DFT results

InGaZnO₄ with an amorphous structure, O atom (bonded to 3 In and 1 Ga; 3.65 Å from the defect) at an O vacancy (charge 0; the missing O was bonded to 1 In and 3 Zn; nearest metals In at 1.6 Å, Zn at 1.8 Å, Zn at 2.2 Å, Zn at 2.6 Å and In at 3.2 Å); HSE06 on r²SCAN geometries (remark: such values missed their lab check; a learned potential made the glass; the sign means little, as η is near 1); C_Q (e²qQ/h) of ¹⁷O: -1.83 MHz